Calculated properties

Formula  Case  Theory  Remark  ¹³C Fermi contact term a [MHz]  Axial component b of the carbon-13 hyperfine tensor (A∥ = a + 2b) [MHz]
cubic diamond (C)  Be_C–Mg_C, charge 0, spin 1, about C3v symmetry, nucleus: C with 4 C at 1.51 to 1.55 Å, 1.51 Å from the atom with the most spin, mean of 6 alike  r²SCAN on HSE06 geometries  in a test radical the isotropic part was over 25% off the all-electron value  -4.64  1.51
4H-SiC  Cl_C–N_C, 4H polytype, charge -1, spin 1/2, on the hexagonal site of C and the hexagonal site of C, about C1 symmetry, nucleus: C with 4 Si at 1.84 to 1.90 Å, 1.84 Å from the atom with the most spin  r²SCAN on HSE06 geometries  in a test radical the isotropic part was over 25% off the all-electron value  32.2  1.98